First-principles data

According to HSE12+SOC, the (010) surface of Cd2HgSe2Te (space group Imm2) (11.1 Å film) has an electron affinity of 4.19 eV.
At the PBEsol level, a (010) slab of MgHgS2 (space group Cm) (t_film = 6.2 Å) shows an electron affinity of 4.06 eV.